Calculations on Pb_{Ge} in α-GeSe (Pnma) (with the pure elements as reservoirs) with r²SCAN+rVV10 with HSE06 band edges (remark: not checked against measurements) yield a defect formation energy at mid-gap of -0.74 eV and an equilibrium charge state for a mid-gap Fermi level of 0.00 e.

With r²SCAN on r²SCAN+rVV10 geometries, we obtain for a Co atom (bonded to 7 C, and to Zr of the surface) of intact adsorbed CoCp(CO)2 on clean monoclinic ZrO2(-111) surface (coverage 0.75 per nm²) (remark: less sure, as electrons probably drifted into a level that the hole pulls down) a Bader atomic charge q(Co) in the core-hole final state, hole charge counted of 0.41 e and a gain in QTAIM electron population of the adsorbate due to the core hole (exaggerates the charge transfer) of 0.26.